DFT results

[PBE+D3(BJ)] rhombohedral HfZrTiS6 in R3, no. 146, 2D sheet, number of layers: 1: energy of cleavage = 0.43 J/m^2
[DFT-PBEsol] orthorhombic CoNiAl2(100) in Pmma, no. 51, 8.1 Å slab: N(E) within ~0.2 eV of EF = 0.468 states/eV per atom
[DFT-PBE] rhombohedral InAlSe3(10-10) in R32, no. 155, 7.8 Å slab: E_vac − E_CBM = 4.66 eV
[DFT-PBE] monoclinic VWSi4(100) in C2/m, no. 12, 3.9 Å slab: E_surf = 2.21 J/m^2